Simulation summary

DFT (PBEsol) predicts that hcp Sc (space group P6_3/mmc) has an e-ph resistivity at room temperature (I ∥ ab) of 62.52 uOhm cm, a phonon contribution to the c-axis resistivity at room temperature of 24.61 uOhm cm, a λ_ep of 0.502 and an electron mean free path λ (300 K) of 2.281 nm. In the lab, it shows a resistivity of 64.2 μΩ cm (α, hcp (A3), in the basal plane, 298 K) and a resistivity of 26.88 μΩ cm (hcp, α, along c, 300 K).
DFT (r2SCAN) gives CsCl-type YZn ((001) in-plane biaxial strain of +2%) an e-ph resistivity at room temperature (I ∥ ab) of 37.65 uOhm cm, a phonon contribution to the c-axis resistivity at room temperature of 52.37 uOhm cm, a λ_ep of 0.582 and an electron mean free path λ (300 K) of 3.082 nm. In the lab, unstrained YZn (β' (ordered beta-brass type), Pm-3m) shows a resistivity of 30 μΩ cm (single crystal, 298 K, approximate value).
DFT (PBEsol) predicts that hcp Cd (space group P63/mmc) has an e-ph resistivity at room temperature (I ∥ ab) of 7.271 uOhm cm, a phonon contribution to the c-axis resistivity at room temperature of 9.025 uOhm cm, a λ_ep of 0.432 and an electron mean free path λ (300 K) of 16.32 nm. In experiments on it, the resistivity is 6.8 μΩ cm (hexagonal, single crystal, in the basal plane, 293 K), the resistivity is 7.79 μΩ cm (single crystal, along c, at normal temperature) and the electron–phonon coupling constant is 0.4 (empirical, from tunnelling, Tc and specific heat).